First-principles data

- Ta₃VRu₄ [Pmmm, No. 47]: DFT (r2SCAN) field gradient Vzz (V) -0.93 ×10²¹ V/m², field gradient's asymmetry (V) 0.22, quadrupole coupling size (V) 1.17 MHz, highest NQR line (V) 0.250 MHz
- La₂Mg₃Sn₂ [C2/m, No. 12]: DFT (r2SCAN) plasma frequency 2.69 eV, rms Fermi velocity 3.37 ×10⁵ m/s, resistivity times mean free path 25.0 ×10⁻¹⁶ Ω m², lowest plasma frequency 2.24 eV, highest plasma frequency 3.12 eV, resistivity times mean free path along best axis 18.9 ×10⁻¹⁶ Ω m²
- Pd8Si2S [C2/m]: DFT (r2SCAN) permittivity at 633 nm (ε1) -1.5, permittivity at 633 nm (ε2) 20
- Rb₃Sr₂PtO₆ [C2/m, No. 12]: DFT (r2SCAN) distance to the next valence band of its spin 0.05 eV
- Rb₃ZnCl₅ [I4/mcm, No. 140]: r²SCAN+rVV10 volume 29.2 Å³ per atom
- Sr₂Mg₂GeSi [P6̄m2, No. 187]: hybrid DFT (HSE06) calculated least direct gap 0.71 eV, calculated band gap with spin-orbit coupling 0.27 eV
- NaPbScF₆ [P3̄1c, No. 163]: DFT (r2SCAN) electron density of states mass 1.1 m_e, effective density of conduction states at 300 K 2.7e+19 per cm³, distance to the next conduction band 0.50 eV, hole mass 1.4 m_e, hole density of states mass 1.3 m_e, effective density of valence states at 300 K 3.8e+19 per cm³
- Sc(OH)I₂·5H₂O [P1̄, No. 2]: r²SCAN+rVV10 bulk modulus 17 GPa
- ScZrN2 [P4/mmm]: DFT (r2SCAN) resistivity times mean free path along worst axis 11.2 ×10⁻¹⁶ Ω m²
- Fr₃Ru₂O₈ [R3̄m, No. 166]: hybrid DFT (HSE06) calculated band gap 0.00 eV
- Li₂CrVO₄ [P2/m, No. 10]: r²SCAN+U effective density of valence states at 300 K 9e+19 per cm³, distance to the next valence band of its spin 0.19 eV, distance to the valence top of the other spin 0.72 eV
- Y₆Ni₂Au [Immm, No. 71]: DFT (r2SCAN) states at the Fermi level per eV per atom of its element (Y 4d) 1.04, states at the Fermi level per eV per atom of its element (Ni 3d) 0.33, states at the Fermi level per eV per atom of its element (Au 5d) 0.12
- ZnMnSnS4 [Imma]: DFT (r2SCAN) elastic constant (C11) 112 GPa, elastic constant (C12) 35.8 GPa, elastic constant (C13) 58.9 GPa, elastic constant (C22) 141 GPa, elastic constant (C23) 63.7 GPa, elastic constant (C33) 105 GPa
- SrMg₈Pd₄ [I4/mmm, No. 139]: DFT (r2SCAN) electrons per atom (filled shells, Pd 4d) 9.6, band centre from the Fermi level (filled shells, Pd 4d) -3.10 eV
- Mg6ZnGa [Amm2]: DFT (r2SCAN) mean Bader basin volume (Mg) 9.5 Å³, mean Bader basin volume (Zn) 39.1 Å³, mean Bader basin volume (Ga) 41.5 Å³
- Co₂FeF₆ [C2/m, No. 12]: r²SCAN+U energy above hull 31 meV/atom, density 4.53 g/cm³